{"compound": "C10H9ClN2O", "space_group": "P-1", "method": "r2SCAN+rVV10", "energy separation between the two highest valence bands [eV]": 0.01}
{"compound": "CsTaCl6", "space_group": "C2/c", "method": "r2SCAN+rVV10", "energy separation between the two highest valence bands [eV]": 0.00}